{"compound": "WMoSi4", "space_group": "Cmmm", "system": "(010) surface, 11.7 Å film", "method": "RPBE", "average DOS within approximately ±0.2 eV of the Fermi level [states/eV per atom]": 0.368}
{"compound": "Ti2AuCu", "space_group": "P4mm", "system": "(110) surface, 6.8 Å film", "method": "WC", "average DOS within approximately ±0.2 eV of the Fermi level [states/eV per atom]": 1.022}